{"compound": "Al3Au4Sc", "space_group": "R-3m", "method": "r2SCAN meta-GGA", "imaginary part of the interband dielectric function at 0.5 eV": 72, "imaginary part of the interband dielectric function at 0.75 eV": 61, "imaginary part of the interband dielectric function at 1 eV": 45, "imaginary part of the interband dielectric function at 1.25 eV": 33, "imaginary part of the interband dielectric function at 1.5 eV": 26, "imaginary part of the interband dielectric function at 2 eV": 19}
{"compound": "AgLa2Rh", "space_group": "P21/m", "method": "r2SCAN meta-GGA", "imaginary part of the interband dielectric function at 0.5 eV": 82, "imaginary part of the interband dielectric function at 0.75 eV": 34, "imaginary part of the interband dielectric function at 1 eV": 21, "imaginary part of the interband dielectric function at 1.25 eV": 17, "imaginary part of the interband dielectric function at 1.5 eV": 19, "imaginary part of the interband dielectric function at 2 eV": 18}